Simulation summary

DFT-HSE06 run on rhombohedral LaAlO3 (R-3c, No. 167), Ca dopant on a La site adjacent to an interstitial H atom (Ca_La–H_i) (remark: shallow levels aren't counted) finished: max. stable charge state = 1 e, most negative stable charge state = -2 e